We ran BEEF-vdW on Pb₃SnSe₂S₂ in C2/m, no. 12 (remark: doubtful) and found that its hole mass (harmonic mean over directions) is 0.140 m_e. We ran AM05 on Hf₃ZrO₈ in Pm, no. 6 and found that its hole mass (harmonic mean over directions) is 1.092 m_e. We ran DFT (PBEsol) on GaAl₄BN₆ in Cm, no. 8 and found that its hole mass (harmonic mean over directions) is 0.753 m_e. When LiAgTa₂Se₆ in R3, no. 146 is calculated with r2SCAN meta-GGA (remark: doubtful), the hole mass (harmonic mean over directions) is 0.736 m_e. When CaSiO₂S in P4mm, no. 99 is calculated with rMS-RPBEl (remark: doubtful), the hole mass (harmonic mean over directions) is 1.186 m_e. We ran WC on MgTiO₃ in Cmc2₁, no. 36 and found that its hole mass (harmonic mean over directions) is 1.629 m_e. We ran DFT (PBEsol) on Ga₂In₂BN₅ in Imm2, no. 44 and found that its hole mass (harmonic mean over directions) is 0.259 m_e. We ran AM05 on CaHg₂Zn₂S₅ in R3m, no. 160 and found that its hole mass (harmonic mean over directions) is 0.330 m_e. When BiTlSe₃ in R3m, no. 160 is calculated with r2SCAN+D3(BJ), the hole mass (harmonic mean over directions) is 0.443 m_e. When Pb₂SnF₈ in C2/m, no. 12 is calculated with MS2, the hole mass (harmonic mean over directions) is 1.823 m_e. When Sb₂O₂S in Pnnm, no. 58 is calculated with BLYP, the hole mass (harmonic mean over directions) is 0.734 m_e. When Ga5PAs4 in I-4m2 is calculated with rev-vdW-DF2 (remark: doubtful: the gap is so narrow that the bands may be inverted), the hole mass (harmonic mean over directions) is 0.045 m_e. We ran AM05 on AlNbO₄ in I4̄m2, no. 119 (started as I-4m2) and found that its hole mass (harmonic mean over directions) is 2.613 m_e. When InTaF6 in R-3m is calculated with TASK, the hole mass (harmonic mean over directions) is 1.698 m_e. We ran r2SCAN meta-GGA on InAl3P2Sb2 in C2 and found that its hole mass (harmonic mean over directions) is 0.266 m_e. We ran LMBJ on RbKH₂ in R3m, no. 160 and found that its hole mass (harmonic mean over directions) is 2.250 m_e. When Ag₂AuTlTiO₄ in P4̄2m, no. 111 is calculated with r2SCAN meta-GGA, the hole mass (harmonic mean over directions) is 1.238 m_e. When Si₂Sb₂Te₃Se₃ in P1, no. 1 is calculated with rVV10, the hole mass (harmonic mean over directions) is 0.385 m_e, the shear modulus (Hill average) is 13.45 GPa, the Young's modulus (Hill average) is 34.76 GPa, the highest zone-centre vibration of the computed cell is 486.2 cm⁻¹, the energy of mixing from SiSbTe3 and SiSbSe3 in the R-3 structure is 4.247 meV/atom and the Poisson's ratio (Hill average) is 0.292. When CaMg7Se8 in F-43m is calculated with r2SCAN meta-GGA (remark: doubtful), the hole mass (harmonic mean over directions) is 0.957 m_e. When ZnAlSiN3 in P21 is calculated with vdW-DF-cx, the hole mass (harmonic mean over directions) is 1.157 m_e. We ran DFT-LDA on Rb2AuCl in R-3m and found that its hole mass (harmonic mean over directions) is 2.818 m_e. When BeCd₄SeTe₄ in Imm2, no. 44 is calculated with r2SCAN meta-GGA, the hole mass (harmonic mean over directions) is 0.244 m_e. We ran r2SCAN meta-GGA on K2BaW2O8 in R-3m (remark: doubtful) and found that its hole mass (harmonic mean over directions) is 4.099 m_e. We ran r2SCAN meta-GGA on HfGeO₄ in Pmn2₁, no. 31 and found that its hole mass (harmonic mean over directions) is 1.796 m_e. We ran mTASK on Zn₃Al₂Te₆ in R3, no. 146 and found that its hole mass (harmonic mean over directions) is 0.628 m_e. When K₂TlTaSe₄ in I4̄2m, no. 121 is calculated with TM, the hole mass (harmonic mean over directions) is 0.847 m_e. We ran DFT (PBEsol) on CaMgS2 in P4/mmm and found that its hole mass (harmonic mean over directions) is 0.441 m_e, its shear modulus (Hill average) is 45.72 GPa, its Young's modulus (Hill average) is 112.0 GPa, its energy relative to the R-3m structure is 45.05 meV/atom and its Poisson's ratio (Hill average) is 0.225. When CsNaMgO₂ in C2/c, no. 15 is calculated with r2SCAN+D3(BJ)-ATM, the hole mass (harmonic mean over directions) is 3.084 m_e and the highest zone-centre vibration of the computed cell is 554.4 cm⁻¹. When HfZrTaNb5S12 in P1 is calculated with TPSS (remark: doubtful), the hole mass (harmonic mean over directions) is 4.808 m_e. When LaSb₂O₄I in P4/mmm, no. 123 is calculated with DFT-LDA, the hole mass (harmonic mean over directions) is 0.718 m_e. When CsNa2BN2 in I4/mmm is calculated with WC (remark: doubtful), the hole mass (harmonic mean over directions) is 2.906 m_e. When Lu₂TaNbO₈ in I4̄, no. 82 is calculated with HLE17, the hole mass (harmonic mean over directions) is 2.393 m_e.